Computed values

With HSE06, we obtain for gallium-site aluminum in Sc$_{4}$Pd$_{2}$CuGa [R$\bar{3}$m, no. 166] (1 in 4) an energy of substitution of 0.4 eV.

With WC, we obtain for nickel-site aluminum (site 1 of 2) in Zr$_{2}$Ni$_{2}$P$_{3}$ [P$\bar{1}$, no. 2] (1 in 8) (remark: doubtful: it includes the strain energy of another functional's geometry) an energy of substitution of 0.9 eV.

Calculations on zirconium-site tantalum (next to 1 B and 5 N) in Zr$_{5}$BN$_{4}$ [I4/m, no. 87] (1 in 15) with optB88-vdW (remark: doubtful: it includes the strain energy of another functional's geometry) yield an energy of substitution of 1.4 eV.

Calculations on selenium-site phosphorus (site 2 of 2) in ZnIn$_{2}$S$_{2}$Se$_{2}$ [P1, no. 1] (1 in 10) with HSE06 yield an energy of substitution of 2.0 eV.

With LDA, we obtain for Re substituting for Si in Co2HfSi2 [I4/mmm] (1 in 10) (remark: doubtful: it includes the strain energy of another functional's geometry) an energy of substitution of 3.5 eV.

Calculations on Al substituting for Pd in PdSe2 [Pa-3] (1 in 8) with vdW-DF3-opt2 yield an energy of substitution of -0.5 eV.

With r2SCAN+SOC, we obtain for silicon-site bismuth in Ti$_{2}$SiN [P6$_{3}$/mmc, no. 194] (1 in 8) an energy of substitution of 2.5 eV.

With r2SCAN+D3(BJ), we obtain for tellurium-site germanium in Sb$_{2}$Se$_{2}$Te [R3m, no. 160] (1 in 7) an energy of substitution of 1.5 eV.

Calculations on La substituting for Sr (14-fold site) in Sr5Al6 [P-6m2] (1 in 20) with OFR2 (remark: doubtful: it includes the strain energy of another functional's geometry) yield an energy of substitution of -0.6 eV.

With rMS-RPBEl, we obtain for the point defect Cl(F) (3-fold site) in beta2-ThNa2F6 (1 out of 18) (remark: doubtful: it includes the strain energy of another functional's geometry) an energy of substitution of 2.3 eV.

Calculations on niobium-site tantalum in Cr3Si-type Nb$_{3}$Rh (1 in 24) with PBEsol yield an energy of substitution of -0.1 eV.

With optB88-vdW, we obtain for gold-site palladium in Ti$_{6}$PtAu [Pm$\bar{3}$, no. 200] (1 in 4) (remark: doubtful: it includes the strain energy of another functional's geometry) an energy of substitution of 0.0 eV.

With PBEsol, we obtain for manganese-site gallium in MnIn$_{2}$GeO$_{6}$ [R3, no. 146] (1 in 4) an energy of substitution of -0.2 eV.

Calculations on hafnium-site tantalum in HfNbZn$_{2}$ [P4/mmm, no. 123] (1 in 8) with PET-OMat-S (machine-learned potential) yield an energy of substitution of 0.4 eV.

Calculations on germanium-site zinc (6-fold site) in CaGe$_{2}$O$_{5}$ [Pbam, no. 55] (1 in 8) with r2SCAN yield an energy of substitution of 4.3 eV.

Calculations on zinc-site mercury (site 2 of 3) in Cd$_{3}$Zn$_{3}$S$_{2}$Se$_{4}$ [Cm, no. 8] (1 in 9) with HSE06 yield an energy of substitution of 1.2 eV.

With r2SCAN, we obtain for aluminum-site sodium (site 2 of 3) in FeAl$_{6}$ [Cmcm, no. 63] (1 in 24) an energy of substitution of 1.5 eV.

With PBEsol, we obtain for Ge substituting for Si in La4Si2Sb [I-42d] (1 in 8) an energy of substitution of -0.4 eV.

With rVV10, we obtain for tellurium-site antimony (site 3 of 4) in NbMo$_{2}$Se$_{2}$Te$_{4}$ [P3m1, no. 156] (1 in 16) an energy of substitution of 1.0 eV.

With LDA, we obtain for calcium-site cadmium (4-fold site) in Ca$_{3}$SnF$_{2}$ [Cmcm, no. 63] (1 in 12) an energy of substitution of 2.8 eV.

Calculations on niobium-site tungsten in Zr$_{3}$NbCu$_{2}$ [P4/mmm, no. 123] (1 in 4) with optB88-vdW (remark: doubtful: it includes the strain energy of another functional's geometry) yield an energy of substitution of 0.0 eV.

Calculations on iridium-site indium in Mn$_{2}$IrRhCo$_{2}$Al$_{2}$ [P$\bar{4}$m2, no. 115] (1 in 4) with PBEsol yield an energy of substitution of 2.4 eV.

With vdW-DF, we obtain for Al substituting for Ni in ZrNi3S3 [R-3] (1 in 12) (remark: doubtful: it includes the strain energy of another functional's geometry) an energy of substitution of -0.4 eV.

Calculations on tellurium-site arsenic in CsRbTeSe [P3m1, no. 156] (1 in 9) with r2SCAN yield an energy of substitution of 1.6 eV.